Computed values

crystal & case & theory & binding energy of the lowest direct exciton [eV] & energy of the lowest bright exciton [eV] & refractive index at 589 nm with excitons & experiment \\
\hline
anticotunnite Li2O & external pressure of 8 GPa & HSE06+BSE & 1.052 & 7.345 & 1.784 & Li2O (cubic, Fm-3m) at ambient pressure: refractive index 1.644 (at 589 nm, 298 K) \\